DFT results

## NaMoF4 (space group P21/c)
r²SCAN results
shear modulus: 17 GPa
Young's modulus (Y): 45 GPa

## half-Heusler NbIrSn
r2SCAN with the gap of HSE06, with independent particles results
k_film(365 nm): 3.30
n (film, λ = 365 nm): 3.29